Computed values

Compound & System & Method & Remark & Result \\
\hline
amorphous SiO2 with OSiMe3 and OH coverages of 2.1 and 2.1 nm⁻² respectively & one impact of a neutral 50 eV Ar atom, incident along the normal, aimed at a point 0.1 Å from the highest Si atom, on a line that passes 1.55 Å from H 1.8 Å above the top and 1.67 Å from H 1.9 Å above the top, slab at 0 K & r²SCAN molecular dynamics & not checked against measurements; a longer run might end differently; one trajectory, not a mean; a learned potential made the glass & number of the slab's bonds left broken between the atoms that remain, after relaxing 7; count of newly formed bonds among the remaining slab atoms after relaxation 6 \\
clean (-111) surface of monoclinic HfO2 & one impact of a neutral 50 eV Ar atom, incident at 75° from the normal, on a line that passes 0.52 Å from O at the top and 1.84 Å from Hf 0.9 Å below the top, slab at 0 K & r²SCAN molecular dynamics & not checked against measurements; one trajectory, not a mean & number of the slab's bonds left broken between the atoms that remain, after relaxing 3; count of newly formed bonds among the remaining slab atoms after relaxation 3 \\
bare Mo(110) surface & one impact of a neutral 25 eV Kr atom, incident along the normal, on a line that passes 0.87 Å from Mo at the top and 0.84 Å from Mo 2.1 Å below the top, slab at 0 K & r²SCAN molecular dynamics & not checked against measurements; one trajectory, not a mean & final number of broken substrate bonds 0.00 \\